We ran SevenNet-0 (machine-learned potential) on ZrLaC$_{4}$ (C2/m) (remark: doubtful: it relaxed to a cell whose proportions differ from the given one's by over 8%) and found that its mean atomic volume is 14 Å3/atom.